- Ti2V3C4 in C2/m, (101) surface, ending in V over Ti2VC4: r2SCAN meta-GGA work function 4.07 eV
- tetragonal Nb5Si3 in I4/mcm, No. 140, (101) surface plane, Nb termination above Si: r2SCAN meta-GGA work function 3.94 eV
- Gd3Co2Ge4 in C2/m, (001) surface, ending in Gd over Co: r2SCAN meta-GGA work function 2.76 eV
- orthorhombic Y4Ni3Al in Pmm2, No. 25, (011) surface plane, Y termination above Ni: r2SCAN meta-GGA work function 3.45 eV
- orthorhombic NpSi in Cmcm, No. 63, (001) surface plane, Si termination above 2 Np: r2SCAN meta-GGA work function 4.03 eV
- TiFe in Pm-3m, (110) surface, ending in TiFe over TiFe: r2SCAN meta-GGA work function 4.52 eV
- orthorhombic Ta3GeN in Cmcm, No. 63, (130) surface plane, Ge termination above Ta: r2SCAN meta-GGA work function 3.97 eV
- orthorhombic Y5Rh2In4 in Pbam, No. 55, (110) surface plane, a half layer of In termination above Rh: r2SCAN meta-GGA work function 3.80 eV
- hP16-WB3 in P63/mmc, No. 194, (0001) surface plane, 3 B termination above W: r2SCAN meta-GGA work function 6.07 eV
- cubic Ni2GaO4 in Fd-3m, No. 227, (100) surface plane, a half layer of Ga termination above Ni2O4: r2SCAN meta-GGA work function 5.66 eV
- zinc-blende GeSi in F-43m, (110) surface, ending in GeSi over GeSi: r2SCAN meta-GGA work function 5.04 eV
- hexagonal Zr5CuSn3 in P63/mcm, No. 193, (0001) surface plane, Zr (out of Zr2Cu) termination above Zr3Sn3: r2SCAN meta-GGA work function 3.33 eV
- NiGe2 in Cmce, (001) surface, ending in half a plane of Ge over Ge: r2SCAN meta-GGA work function 4.71 eV
- monoclinic Y6C2PSe3 in C2/m, No. 12, (001) surface plane, P termination above Y: r2SCAN meta-GGA work function 5.57 eV
- tetragonal Tb2BiO2 in I4/mmm, No. 139, (001) surface plane, a half layer of Bi termination above Tb: r2SCAN meta-GGA work function 5.35 eV
- monoclinic Pd3Te4 in C2/m, No. 12, (001) surface plane, Pd termination above Te: r2SCAN meta-GGA work function 4.65 eV
- Cr3Si in Pm-3n, (110) surface, ending in Cr over Si: r2SCAN meta-GGA work function 3.88 eV; vs expt.: Cr3Si (phase not stated): work function = 3.23 eV (1400 K, thermionic emission)
- NbNi4P16 in C2/c, (100) surface, ending in P over P and 2 Ni: r2SCAN meta-GGA work function 5.27 eV
- rhombohedral LaIr3Si7 in R-3c, No. 167, (11-23) surface plane, Si termination above 2 Si: r2SCAN meta-GGA work function 4.54 eV
- tetragonal Fe3B2 in P4/mbm, No. 127, (201) surface plane, B termination above Fe: r2SCAN meta-GGA work function 5.01 eV
- tetragonal Nd10Au3As8O10 in I4/m, No. 87, (213) surface plane, Au termination above As: r2SCAN meta-GGA work function 3.75 eV
- monoclinic Sc5SbTe5 in C2/m, No. 12, (001) surface plane, a half layer of Te termination above ScTe: r²SCAN+rVV10 work function 4.21 eV
- Sc3AgAl3Si2 in P-62m, (10-10) surface, ending in half a plane of ScAgAl over Al: r2SCAN meta-GGA work function 3.83 eV
- tetragonal La2PdGa10 in I4/mmm, No. 139, (001) surface plane, a half layer of La termination above Ga: r2SCAN meta-GGA work function 3.17 eV
- Ni3Sn in P63/mmc, (0001) surface, ending in Ni3Sn over Ni3Sn: r2SCAN meta-GGA work function 4.78 eV
- SrMg4Ga2 in Cmmm, (001) surface, ending in SrMg2 over Mg2Ga2: r2SCAN meta-GGA work function 3.20 eV
- orthorhombic LaAuGa in Imm2, No. 44, (001) surface plane, La termination above La and 2 Au: r2SCAN meta-GGA work function 2.54 eV
- MgV8O20 in Pm, (001) surface, ending in O over O: r²SCAN+rVV10 work function 6.92 eV
- monoclinic AuAsO4 in C2/c, No. 15, (021) surface plane, O termination above a half layer of Au and As: r2SCAN meta-GGA work function 7.92 eV
- hexagonal Nb2PtGa3 in P63/mmc, No. 194, (10-11) surface plane, a half layer of Pt termination above 2 Ga: r2SCAN meta-GGA work function 4.39 eV
- cubic Ti6Ru7Al16 in Fm-3m, No. 225, (110) surface plane, Ti2Ru3Al8 termination above 2 Al: r2SCAN meta-GGA work function 4.48 eV
- tetragonal Ir3Si in I4/mcm, No. 140, (110) surface plane, Ir termination above 2 Ir: r2SCAN meta-GGA work function 5.25 eV